Simulation summary

DFT (r2SCAN) predicts that amorphous Fe75B25 (remark: a learned potential made the glass) has a density of 7.258 g/cm³, a mean coordination of 12.1, a mean bond length of 2.441 Å and a formation energy of -0.00102 eV/atom. DFT (r2SCAN) gives a-Ge$_{14}$Se$_{58}$S$_{28}$ (remark: a learned potential made the glass) a static dielectric constant of 6.59.